crystal, symmetry, theory, CBM effective mass [m0]
orthorhombic CsRbB₂C₁₄, Imm2, DFT (PBEsol), 0.10
cubic ordered AlSb₀.₂₅As₀.₇₅, P4̄3m, DFT (PBE), 0.13